Simulation summary

| compound | symmetry | system | functional | result | measured |
|---|---|---|---|---|---|
| Ba2ZrTiO6 | P4mm | - | MACE-MPA-0+D3(BJ) (machine-learned potential) | volume 14 Å³/atom | - |
| I2Te2Zr | - | 2D form, on the lattice of ThTe2I2 | hybrid DFT (HSE06) | theoretical smallest direct gap 1.691 eV | - |
| F3Mn2O9V4 | No. 38 | - | PBE+U | lattice constant a 9.144 Å; lattice constant b 6.352 Å; lattice constant c 6.715 Å | - |
| Cu3AgBr4 | P-43m | - | DFT-PBE | lattice constant a 5.886 Å; density 5.033 g/cm³; mean distance to the nearest neighbour 2.527 Å; shortest distance from Ag to its first shell of neighbours 2.705 Å; longest distance from Ag to its first shell of neighbours 2.705 Å | - |
| GeO12SiSn2Zn4 | No. 146 | at 10 GPa | PBE+D3(BJ) | mean electron effective mass 0.23 m_e | - |
| molybdenum chromium nitride Mo3CrN4 | No. 12 | - | AM05 | density of states within about 0.4 eV of the Fermi level 0.545 states/eV per atom; largest spin moment on one atom 0.884 μB | - |
| AlBGaN3 | No. 156 | - | PET-OMat-S (machine-learned potential) | volume 9 Å³/atom | - |
| w-BN | P63mc | - | DFT (r2SCAN) | lowest optical phonon at the zone centre (negative if imaginary) 487.4 cm⁻¹; mean electronic relative permittivity 4.461 | BN (cubic): electronic permittivity 4.5 (polycrystal, 298 K, hot-pressed compact of crystallites, infrared reflectivity oscillator analysis) |